Formula, Case, Theory, Remark, Height above the topmost non-hydrogen atom of the adsorbate-free surface [Å]
bare (100) face of TiN, "C atom (in C8H10O2Ru; bonded to O and Ru; C-O 1.20 Å, C-Ru 1.84 Å) of the adsorbed product of the step Ru(dmbd)(CO)3 → Ru(dmbd)(CO)2* + CO* (dmbd = 2,3-dimethylbutadiene), coverage 0.86 per nm²", r²SCAN+rVV10, the product may have lower forms, 2.6